First-principles data

With SG4, we obtain for Zn4Pt2InAl [P-6m2] a calculated band-gap energy of 0.0 eV. With r2SCAN meta-GGA, we obtain for AlMo<sub>3</sub>CN [P-3m1] (on the lattice of Ti3AlCN) a D(E) averaged from about 0.4 eV below to about 0.4 eV above E<sub>F</sub> of 0.761 states/eV per atom. With rev-vdW-DF2, we obtain for InCuCa<sub>2</sub> [P4/mmm] (on the lattice of Ca2AgIn) a D(E) averaged from about 0.2 eV below to about 0.2 eV above E<sub>F</sub> of 0.712 states/eV per atom. With r2SCAN meta-GGA, we obtain for SrSiAsP [I2<sub>1</sub>2<sub>1</sub>2<sub>1</sub>] a ρ of 3.797 g/cm^3, a mean nearest-neighbor separation of 2.489 angstrom, a lattice parameter a of 6.933 angstrom, a unit cell dimension b of 7.003 angstrom, a unit-cell parameter c of 7.985 angstrom and an As–neighbour distance averaged over the 2 closest atoms of 2.341 angstrom. Calculations on Al<sub>3</sub>N<sub>2</sub>As [P3m1] with HSE06 hybrid DFT yield a volume per atom of 14 Å³/atom. Calculations on Cs2K2Cd4AsP3 [Cm] (at 1 GPa) with HSE06 hybrid DFT yield a maximum distance from Cd to its first-shell neighbors of 2.607 angstrom and a dilatation ΔV/V of -3.515 %. Calculations on Sn<sub>2</sub>Cu [Fm-3m] with r2SCAN meta-GGA yield a volume per atom of 22 Å³/atom. Calculations on In<sub>4</sub>ZnN<sub>4</sub>S [R3m] (+2% biaxial strain in the (0001) plane, other dimensions held) with DFT (PBEsol) yield a calculated band-gap energy of 0.0 eV. Calculations on CoCs<sub>2</sub>Cl<sub>4</sub>F<sub>2</sub> [I4/mmm] with WC (remark: doubtful: it includes the strain energy of another functional's geometry) yield a formation energy from the elements of -1.7 eV per atom. With DFT (PBEsol), we obtain for L12 Pd3Sn [Pm-3m] (+3.6% biaxial strain in the (001) plane) a lowest zone-centre optic mode frequency (negative when imaginary) of 83.15 cm-1. Calculations on cadmium metastannate [Cmcm] with AM05 yield a lowest zone-centre optic mode frequency (negative when imaginary) of 66.99 cm-1. With HISS, we obtain for AuAgSn4 [P4/mmm] a volume per atom of 25 Å³/atom. Calculations on SnSi<sub>3</sub> [P3m1] (-1% uniaxial strain along [0001]) with r2SCAN meta-GGA yield a strain energy per atom of 1.352 meV per atom and a uniaxial normal stress (compression negative) of -1.816 GPa. With PBEsol+SOC, we obtain for ZrPd [P4/nmm] (on the lattice of TaPd) a D(E) averaged from about 0.2 eV below to about 0.2 eV above E<sub>F</sub> of 0.777 states/eV per atom. Calculations on ilmenite-type ZnTiO3 [R-3] (+1.2% biaxial strain in the (0001) plane) with rigid-ion Morse (force field) yield a strain energy per atom of 3.788 meV per atom and a mean in-plane stress σ<sub>∥</sub> (positive = tensile) of 4.798 GPa. With LAK, we obtain for zinc silicate [I-42m] a reciprocal of the direction-averaged inverse hole effective mass of 1.790 m0. Calculations on NiSi<sub>2</sub>P<sub>3</sub> [Imm2] (+2% uniaxial strain along [100]) with SCAN+rVV10 yield a D(E) averaged from about 0.2 eV below to about 0.2 eV above E<sub>F</sub> of 0.251 states/eV per atom. With HSE06 hybrid DFT, we obtain for Al<sub>7</sub>Ag [C2/m] a calculated band-gap energy of 0.0 eV. Calculations on AgNa<sub>2</sub>Cl<sub>3</sub> [Immm] (-1% biaxial strain in the (001) plane) with r2SCAN+rVV10 yield a strain energy per atom of 0.756 meV per atom and a mean in-plane stress σ<sub>∥</sub> (positive = tensile) of -0.572 GPa. With mBEEF, we obtain for W<sub>4</sub>La<sub>2</sub>SiGe<sub>3</sub>C<sub>2</sub> [I4mm] a volume per atom of 16 Å³/atom. Calculations on WAu3 [Pmmm] (on the lattice of WPt3) with EAM (force field) (remark: without LO-TO splitting) yield a highest Γ-point phonon frequency of 165 cm-1. Calculations on In<sub>4</sub>GeS<sub>3</sub> [I4/mmm] (+2% uniaxial strain along [100]) with HSE06 hybrid DFT yield a volume per atom of 22 Å³/atom. With WC, we obtain for NbMoGe4 [C2/m] a D(E) averaged from about 0.2 eV below to about 0.2 eV above E<sub>F</sub> of 0.320 states/eV per atom. Calculations on BeZn4Se5 [I-4m2] with DFT (PBEsol) yield an elastic stiffness constant C<sub>13</sub> of 54.20 GPa, an elastic stiffness constant C<sub>33</sub> of 96.85 GPa, an elastic stiffness constant C<sub>44</sub> of 42.63 GPa, a Poisson's ratio (Voigt–Reuss–Hill average) of 0.296, a polycrystalline P-wave velocity of 4.605 km/s and a transverse acoustic velocity v<sub>T</sub> in polycrystalline form of 2.480 km/s. Calculations on Al<sub>3</sub>P<sub>2</sub>As [Imm2] with DFT (PBEsol) yield a calculated direct band gap of 1.445 eV. With r2SCAN meta-GGA, we obtain for BiRbCl<sub>3</sub>F [Cm] a Debye characteristic temperature from elastic data of 169.4 K. With DFT-LDA, we obtain for cubic CuAuMg2 [Fm-3m] a bulk modulus of 96 GPa. Calculations on Be<sub>3</sub>CdS<sub>3</sub>Se [Pmm2] (+3% uniaxial strain along [100], other dimensions held) with HSE06 hybrid DFT (remark: without LO-TO splitting) yield a highest Γ-point phonon frequency of 602 cm-1. Calculations on InPdZr<sub>6</sub> [Pm-3] with HSE12 yield a D(E) averaged from about 0.2 eV below to about 0.2 eV above E<sub>F</sub> of 0.727 states/eV per atom, a Hill-averaged shear modulus G<sub>H</sub> of 45.47 GPa, a polycrystalline Young's modulus (Hill) of 120.1 GPa, an elastic stiffness constant C<sub>11</sub> of 205.2 GPa, an elastic stiffness constant C<sub>12</sub> of 64.30 GPa and an elastic stiffness constant C<sub>44</sub> of 33.68 GPa. Calculations on IrNbTaTi [F-43m] (-0.5% biaxial strain in the (001) plane) with DFT (PBEsol) yield a volume per atom of 16 Å³/atom. With DFT (PBEsol), we obtain for GeC<sub>3</sub> [Imm2] a Hill-averaged shear modulus G<sub>H</sub> of 233.8 GPa, a polycrystalline Young's modulus (Hill) of 540.5 GPa, a largest normal-mode wavenumber at the simulation cell's Brillouin-zone center of 1083 cm-1, a mixing energy relative to Ge and C in the P63/mmc structure of 635.9 meV per atom, a Poisson's ratio (Voigt–Reuss–Hill average) of 0.156 and a Vickers hardness (empirical model) of 35.30 GPa. Calculations on Heusler Pd<sub>2</sub>MgSb with r2SCAN meta-GGA (remark: without LO-TO splitting) yield a highest Γ-point phonon frequency of 225 cm-1.